First-principles data

formula, symmetry, case, functional, result
Mn6GaBi, P-6m2, -, DFT (PBE), magnetic moment 1.3 Bohr magnetons per atom
NbRuSr2O6, P4/mmm, -, r2SCAN meta-GGA, formation energy from the elements -2.7 eV per atom
ScInSTe2, -, "two-dimensional structure, isotropic in-plane strain of -2%", DFT (PBEsol), lowest Γ-point phonon frequency excluding acoustic modes (imaginary reported as negative) 28.51 cm^-1
W2MoTe6, -, two-dimensional structure, HSE06@PBE, electron affinity (EA) 3.2 eV